compound  space group  functional  result
cubic TiMnIrZn  F-43m  r²SCAN  Bader partial charge averaged over Ti sites 1.37 e; Bader partial charge averaged over Mn sites 0.42 e; Bader partial charge averaged over Ir sites -1.88 e; Bader partial charge averaged over Zn sites 0.08 e
monoclinic Hf2Ti3C4  C2/m  r²SCAN  Drude plasma frequency 3.49 eV; r.m.s. Fermi speed 4.72 ×10⁵ m/s; ρ0λ product 20.0 ×10⁻¹⁶ Ω m²; ħω_p,min 2.55 eV; maximum Drude plasma frequency 4.10 eV; resistivity scaling figure of merit ρλ for the best axis 15.4 ×10⁻¹⁶ Ω m²
CaZn2Ga2  I4/mmm  r²SCAN  absorptive part ε2 of the interband dielectric function averaged from 800 to 2500 nm 15
tetragonal Sr3Zn2O4Cl2  I4/mmm  HSE  calculated Eg 1.9 eV
Y3Ag2Al4  C2/m  r²SCAN  wavelength of the dip in R(λ) 450 nm; reflectance R(λ_dip) 43 %
tetragonal Sc4Ir5In  P4/mmm  r²SCAN  number of 5p electrons per indium atom in filled states 2.2; EF-referenced center of mass of the occupied In 5p partial DOS -4.60 eV
rhombohedral MgNi6Al8  R-3  r²SCAN  absorption cross section per unit volume of a small sphere in water from 400 to 700 nm 18 μm²/μm³; absorption cross section per unit volume of a small sphere in water from 700 to 1350 nm 8.4 μm²/μm³
SbAs3Se6  P21/m  r2SCAN+rVV10 shifted to the HSE06 gap  nc(589 nm) 3.90; refractive index along a* (λ = 589 nm) 5.17; b-axis refractive index at 589 nm 5.28
orthorhombic TlCuPaSe3  Cmcm  r2SCAN+rVV10  average volume of thallium atoms by Bader partitioning 29.7 Å^3; average volume of copper atoms by Bader partitioning 14.4 Å^3; average volume of protactinium atoms by Bader partitioning 20.9 Å^3; average volume of selenium atoms by Bader partitioning 30.9 Å^3
monoclinic Pd2Au3In2  C2/m  r²SCAN  shear modulus μ 29.7 GPa; Young's modulus 83.0 GPa; Poisson's coefficient ν 0.40; ρ 13.9 g/cm^3; K 133 GPa; elastic anisotropy index Aᵁ 0.97
rhombohedral Rb4YAc3O8  R-3m  r2SCAN shifted to the HSE06 gap  threshold energy for direct absorption of 1 per micrometer 4.50 eV; calculated offset of the absorption onset above the band gap 0.31 eV; threshold energy for direct absorption of 10 per micrometer 5.20 eV; direct absorption coefficient at 589 nm 0.00 per μm; ideal solar conversion efficiency of a 0.5 micron thick PV cell without phonon-assisted absorption 0.0 %
triclinic C2H10N2Nd2O16S4  P-1  r2SCAN+rVV10  elastic stiffness C45 3.0 GPa; elastic stiffness C46 -5.9 GPa; elastic stiffness C56 -0.6 GPa